First-principles data

* ZnIr<sub>2</sub>S<sub>4</sub> (space group Fd-3m): GW (G0W0 from r2SCAN) calculated lowest direct bandgap 1.83 eV, quasi-particle pole strength at the valence band top 0.76, quasiparticle weight at the conduction band minimum 0.78, bandgap calculated with spin–orbit coupling (SOC) 1.87 eV, calculated E<sub>g</sub>^dir (with SOC) 1.87 eV
* Ca<sub>3</sub>ScTe<sub>4</sub> (space group Cmmm): HSE06 calculated VBM–CBM gap 0.00 eV